First-principles data

Within r²SCAN, MnP-type nickel monosilicide is found to have a mean interband ε2 from 800 to 2500 nm of 13. In4RhNiSc2 (space group Amm2, no. 38) was studied in r²SCAN, where its mean interband ε2 from 800 to 2500 nm equals 32. Within r²SCAN, RhW2 (space group I4/mmm, no. 139) is found to have a mean interband ε2 from 800 to 2500 nm of 39. Co2ThSi2 (space group I4/mmm, no. 139) was studied in r²SCAN, where its mean interband ε2 from 800 to 2500 nm equals 18. Within r²SCAN, Al2GaPt2NiHf3 (space group Amm2, no. 38) is found to have a mean interband ε2 from 800 to 2500 nm of 24. Sn2Ag3La (space group C2/m, no. 12) was studied in r²SCAN, where its mean interband ε2 from 800 to 2500 nm equals 28. Within r²SCAN, Ga10NiNd3 (space group Pmmm, no. 47) is found to have a mean interband ε2 from 800 to 2500 nm of 31. Within r²SCAN, D024 Pt3Zr is found to have a mean interband ε2 from 800 to 2500 nm of 22. Au2Y3Si4 (space group C2/m, no. 12) was studied in r²SCAN, where its mean interband ε2 from 800 to 2500 nm equals 24. InZnY (space group Imm2, no. 44) was studied in r²SCAN, where its mean interband ε2 from 800 to 2500 nm equals 29. Within r2SCAN+rVV10, Bi2InSr2 (space group Cmc2_1, no. 36) is found to have a mean interband ε2 from 800 to 2500 nm of 5.8. Within r²SCAN, Rh2SrGe2 (space group I4/mmm, no. 139) is found to have a mean interband ε2 from 800 to 2500 nm of 19.